Simulation summary

When tetragonal Ag5 Ca4 Mg1 [P4/mmm] is calculated with r²SCAN, the unscreened plasma energy of the conduction electrons is 6.02 eV, the lowest plasmon excitation energy is 10.11 eV, the LSPR quality factor −ε′/ε″ (λ = 633 nm) is 1.4, the solar absorptance of an opaque sample is 25 %, the luminous transmittance T_lum for a 10 nm thin film is 44 % and the hyperbolic spectral bandwidth Δ(ħω) is 0.00 eV.